{"formula": "tetragonal Ba1 Pb1 Sr1", "sg": "P4/nmm", "xc": "N12", "formation enthalpy [eV atom⁻¹]": -0.36}
{"formula": "MgMoN2", "sg": "P63/mmc", "case": "-0.5% uniaxial strain along [11-20]", "xc": "HSE06", "mean lateral strain ε_lat [%]": 0.100}
{"formula": "orthorhombic Al5 As1 P2 Sb2", "sg": "Imm2", "xc": "PBEsol", "mean atomic volume [Å^3/atom]": 24.2}
{"formula": "tetragonal Co1 Ni1 Si1", "sg": "P4/nmm", "case": "with the lattice vectors of RuCoSi", "xc": "MACE-MPA-0 (machine-learned potential)", "K0 [GPa]": 151}